Calculations on (Be, Si) co-doped layered hexagonal AlN with 12.5% Be and 12.5% Si on the cation sites, layers held flat (fully relaxed, single Al36Be6Si6N48 SQS) with HSE06 on r2SCAN+rVV10 geometries (remark: not checked against measurements) yield a valence band offset relative to the wurtzite phase (anion-aligned) of 0.86 eV and a conduction band minimum relative to that of the wurtzite phase, anion-aligned of 0.10 eV.
Calculations on an ordered monolayer of the alkyne C6H10 (R-C≡CH → RCC* + ½ H2, R = butyl) on bare Ru(0001) surface (molecules packed at 5.29 per nm², 1 to a cell) with r2SCAN+rVV10 on rev-vdW-DF2 geometries (remark: this kind of calculation missed its lab check; such changes were mostly too negative) yield a work function shift ΔΦ on coating of -1.53 eV.